DFT results

Formula & Symmetry & Case & Theory & Remark & Result \\
\hline
Mo₃N & #187 & - & optB88-vdW & - & density of states within about 0.2 eV of the Fermi level 1.148 states/eV per atom; mean Fermi velocity 2.924 10⁵ m/s \\
Si5C3 & Amm2 & at 16 GPa & AM05 & - & density of states within about 0.2 eV of the Fermi level 0.272 states/eV per atom \\
Al₃Rh₂Ru & #123 & at the lattice parameters of RuCo₂Al₃ & LDA & - & density of states within about 0.2 eV of the Fermi level 0.239 states/eV per atom \\
AlMgSrZn & #216 & pressure: 1.5 GPa & MS-B86bl & - & density of states within about 0.2 eV of the Fermi level 0.327 states/eV per atom; mean Fermi velocity 8.851 10⁵ m/s \\
Mn2CoGa & P4mm & on the lattice of Mn2CoAl & SCAN & - & density of states within about 0.2 eV of the Fermi level 0.557 states/eV per atom; mean Fermi velocity 3.251 10⁵ m/s; spin polarisation near the Fermi level -14.62 %; largest spin moment on one atom 3.259 μB \\
ZnSm2Y & P4mm & - & HISS & - & density of states within about 0.2 eV of the Fermi level 0.613 states/eV per atom; spin polarisation near the Fermi level -2.12 %; largest spin moment on one atom 6.357 μB \\
AlGeMo₆ & #200 & - & PBEsol & - & density of states within about 0.2 eV of the Fermi level 0.484 states/eV per atom \\
GaHfScZn & #99 & - & LDA & - & density of states within about 0.2 eV of the Fermi level 0.368 states/eV per atom; mean Fermi velocity 2.761 10⁵ m/s \\
Mg2Pt3Zn3 & Amm2 & - & r2SCAN+SOC & - & density of states within about 0.2 eV of the Fermi level 0.233 states/eV per atom \\
LaP₂Ru₂ & #139 & - & r2SCAN+rVV10 & - & density of states within about 0.2 eV of the Fermi level 0.523 states/eV per atom \\
CGe₃Si₂ & #156 & biaxial ε∥ = +1%, (101̄0) plane & PBEsol & - & density of states within about 0.2 eV of the Fermi level 0.098 states/eV per atom; energy relative to the unstrained cell 2.197 meV/atom; mean in-plane stress, positive in tension 1.923 GPa \\
VAu3 & I4/mmm & - & LDA & not the ground state & density of states within about 0.2 eV of the Fermi level 1.208 states/eV per atom; mean Fermi velocity 1.993 10⁵ m/s; spin polarisation near the Fermi level 56.16 %; largest spin moment on one atom 1.742 μB \\
Ni₅PSi & #123 & - & BLYP & - & density of states within about 0.2 eV of the Fermi level 0.634 states/eV per atom \\
CuInLa₂Si₂ & #187 & - & r2SCAN+D4 & - & density of states within about 0.2 eV of the Fermi level 0.556 states/eV per atom \\
AuGa₆La & #123 & pressure: 5 GPa & r2SCAN & - & density of states within about 0.2 eV of the Fermi level 0.240 states/eV per atom \\
SiTaTi & #69 & - & PBEsol+SOC & - & density of states within about 0.2 eV of the Fermi level 0.675 states/eV per atom \\
Bi₃GaIn₂ & #119 & - & PBEsol+D3(BJ) & - & density of states within about 0.2 eV of the Fermi level 0.123 states/eV per atom \\
SbB3P2As2 & P3m1 & on the lattice of AlB3P2As2 & rev-vdW-DF2 & - & density of states within about 0.2 eV of the Fermi level 0.343 states/eV per atom \\
AlB2-type B₂Ti & - & +2.4% biaxial strain in (101̄0), no Poisson relaxation & HSE06 & - & density of states within about 0.2 eV of the Fermi level 0.107 states/eV per atom; energy relative to the unstrained cell 20.09 meV/atom; mean in-plane stress, positive in tension 15.16 GPa \\
PtIn2 & Fm-3m & +3% shear strain between [110] and [001] & N12 & - & density of states within about 0.2 eV of the Fermi level 0.382 states/eV per atom; mean Fermi velocity 11.25 10⁵ m/s; energy relative to the unstrained cell 1.980 meV/atom; shear stress 0.932 GPa \\
In₃SbTe₂ & #71 & - & vdW-DF2 & - & density of states within about 0.2 eV of the Fermi level 0.411 states/eV per atom \\
SrRhP & P-6m2 & - & HSE06 & - & density of states within about 0.2 eV of the Fermi level 0.696 states/eV per atom; shear modulus (Hill average) 39.46 GPa; Young's modulus (Hill average) 103.6 GPa; elastic constant C11 185.3 GPa; elastic constant C12 99.98 GPa; elastic constant C13 47.89 GPa \\
MgPb₃Se₅Sn & #160 & at the lattice parameters of MgPb₃SnS₅ & rev-vdW-DF2 & - & density of states within about 0.2 eV of the Fermi level 0.027 states/eV per atom \\
CuRhYZn & #216 & - & PBEsol & - & density of states within about 0.2 eV of the Fermi level 0.567 states/eV per atom; mean Fermi velocity 5.645 10⁵ m/s; shear modulus (Hill average) 4.43 GPa; Young's modulus (Hill average) 13.12 GPa; elastic constant C11 120.6 GPa; elastic constant C12 114.8 GPa \\
CuLaPb & #186 & - & r2SCAN & - & density of states within about 0.2 eV of the Fermi level 0.200 states/eV per atom \\
RuPt2Al4 & R-3m & -1% uniaxial strain along [0001] & PBEsol & - & density of states within about 0.2 eV of the Fermi level 0.273 states/eV per atom; energy relative to the unstrained cell 1.144 meV/atom; uniaxial stress, positive in tension -2.462 GPa \\
CuIrSc₂ & #225 & biaxial ε∥ = +0.8%, (110) plane & LDA & - & density of states within about 0.2 eV of the Fermi level 0.617 states/eV per atom; mean Fermi velocity 4.703 10⁵ m/s \\
AlMoNiRu & #216 & at the lattice parameters of TiRuNiAl & WC & - & density of states within about 0.2 eV of the Fermi level 1.263 states/eV per atom; mean Fermi velocity 2.090 10⁵ m/s; spin polarisation near the Fermi level -21.39 %; largest spin moment on one atom 0.351 μB \\
VW & #227 & - & HISS & - & density of states within about 0.2 eV of the Fermi level 0.783 states/eV per atom; mean Fermi velocity 5.822 10⁵ m/s; energy relative to the Cmmm structure 33.45 meV/atom \\
Mo₄TaW₃ & #47 & at the lattice parameters of TaV₃Mo₄ & r2SCAN & doubtful & density of states within about 0.2 eV of the Fermi level 0.468 states/eV per atom \\
ZrMo3C4 & I4/mmm & - & r2SCAN & - & density of states within about 0.2 eV of the Fermi level 0.541 states/eV per atom \\
MoReS₃Se & #156 & - & r2SCAN+rVV10 & - & density of states within about 0.2 eV of the Fermi level 0.476 states/eV per atom \\